Calculated properties

| compound | case | functional | remark | adsorption energy (negative if bound) [eV] |
|---|---|---|---|---|
| SiMe3Cl adsorbed on Ru(0001), with a quarter layer of O in hcp hollows (2×2) | coverage 0.99 per nm², intact | RPA@PBEsol//r2SCAN+rVV10 | not checked against measurements; at best metastable, as a reacted form is lower in r2SCAN+rVV10 | -0.75 |